Simulation summary

Within r2SCAN meta-GGA, an O atom (bonded to 2 In and 2 Ga; 2.57 Å from the defect) at interstitial H (charge +1; as a hydroxyl; nearest metals Ga at 2.4 Å, In at 2.6 Å, Ga at 2.6 Å, In at 2.9 Å and In at 2.9 Å) in a-InGaZnO (In:Ga:Zn = 3:1:1) (remark: such values missed their lab check; a learned potential made the glass) is found to have a quadrupole coupling C_Q of ¹⁷O of 2.16 MHz and a field-gradient asymmetry η of 0.58. Within HSE06 on r2SCAN geometries, an O atom (bonded to 3 In and 1 Ga; 3.02 Å from the defect) at an O vacancy holding one H (charge +1; as H on metal; the missing O was bonded to 3 In and 1 Ga; nearest metals In at 2.2 Å, In at 2.2 Å, In at 2.2 Å, Ga at 2.3 Å and Ga at 4.0 Å) in amorphous ternary oxide containing indium and gallium in a mole ratio of 2 to 1 (remark: such values missed their lab check; a learned potential made the glass) is found to have a quadrupole coupling C_Q of ¹⁷O of -2.16 MHz. Within LAK on r2SCAN geometries, an O atom (bonded to 2 In and 1 Ga; to 3 In and 1 Ga without the defect; 3.50 Å from the defect) at interstitial H (charge +1; as a hydroxyl; nearest metals Ga at 2.5 Å, In at 2.5 Å, Ga at 2.7 Å, In at 2.7 Å and Ga at 3.0 Å) in amorphous ternary oxide containing indium and gallium in a mole ratio of 3 to 1 (remark: such values missed their lab check; a learned potential made the glass; includes a lasting rearrangement of the glass) is found to have a quadrupole coupling C_Q of ¹⁷O of 4.38 MHz. An O atom (bonded to 4 Zn; 2.92 Å from the defect) at an O vacancy holding one H (charge +1; as H on metal; the missing O was bonded to 1 Ga and 3 Zn; nearest metals Zn at 1.8 Å, Zn at 1.9 Å, Zn at 2.8 Å, Ga at 3.0 Å and Zn at 3.2 Å) in amorphous Ga-Zn oxide (Ga:Zn = 1:2) was studied in LAK on r2SCAN geometries (remark: such values missed their lab check; a learned potential made the glass; includes a lasting rearrangement of the glass), where its quadrupole coupling C_Q of ¹⁷O equals 1.72 MHz. Within LAK on r2SCAN geometries, an O atom (bonded to 3 In; 3.11 Å from the defect) (the lower in coupling of 2 such) at an O vacancy with one H 2.6 Å away (charge -1; as H on metal; the missing O was bonded to 1 In, 1 Ga and 1 Zn; the metals nearest to the vacant site are In at 1.5 Å, Ga at 1.6 Å, Ga at 2.6 Å, Ga at 3.5 Å and Ga at 3.6 Å) in amorphous InGaZnO<sub>4</sub> (a-InGaZnO<sub>4</sub>) (remark: such values missed their lab check; a learned potential made the glass; the structure isn't a minimum in HSE06; metals trap two of the electrons, and in HSE06 such forms are almost never as stable as charge +1) is found to have a quadrupole coupling C_Q of ¹⁷O of 4.39 MHz. An O atom (bonded to 2 Ga and 1 Zn; 3.01 Å from the defect) at interstitial H (charge -1; as H on metal; nearest metals Zn at 1.6 Å, Zn at 1.7 Å, Zn at 2.8 Å, Ga at 3.0 Å and Zn at 3.1 Å) in amorphous ternary oxide containing gallium and zinc in a mole ratio of 2 to 1 was studied in LAK on r2SCAN geometries (remark: such values missed their lab check; a learned potential made the glass; usually not the lowest form at this charge), where its quadrupole coupling C_Q of ¹⁷O equals 4.42 MHz. Within HSE06 on r2SCAN geometries, an O atom (bonded to 1 Ga and 3 Zn; 3.53 Å from the defect) at an O vacancy (charge +2; the missing O was bonded to 1 Ga and 2 Zn; nearest metals Ga at 2.4 Å, Zn at 2.7 Å, Zn at 2.7 Å, Zn at 2.7 Å and Zn at 2.8 Å) in amorphous ternary oxide containing gallium and zinc in a mole ratio of 1 to 5 (remark: such values missed their lab check; a learned potential made the glass) is found to have a quadrupole coupling C_Q of ¹⁷O of 4.43 MHz. An O atom (bonded to 3 Ga at 1.84 to 1.92 Å) in amorphous ternary oxide containing gallium and zinc in a mole ratio of 5 to 1 (defect-free, quenched sample 6) was studied in LAK on r2SCAN geometries (remark: such values missed their lab check; a learned potential made the glass), where its quadrupole coupling C_Q of ¹⁷O equals 6.34 MHz.